{"compound": "Ti₂Ni", "space_group": "I4/mmm", "system": "+1.2% (001) biaxial strain", "method": "DFT (r2SCAN)", "electronic density of states near the Fermi level (within about 0.2 eV) [states/eV per atom]": 0.688, "average Fermi velocity [10⁵ m/s]": 3.774, "ΔE vs. the undeformed cell [meV atom⁻¹]": 2.568, "direction-averaged in-plane stress σip (positive for tension) [GPa]": 2.412}
{"compound": "Li₂CaI₄", "space_group": "C2/m", "method": "DFT (r2SCAN)", "lowest optical phonon frequency at Γ (imaginary shown as negative) [cm⁻¹]": 33.23}
{"compound": "Y₃RuAl₃Sn₂", "space_group": "P-62m", "system": "lattice parameters set to Sc₃RuAl₃Sn₂ values", "method": "DFT-PBEsol", "calculated band gap [eV]": 0.00}
{"compound": "TaMo₂", "space_group": "Cmcm", "method": "DFT (r2SCAN)", "ΔHf [eV atom⁻¹]": -0.13}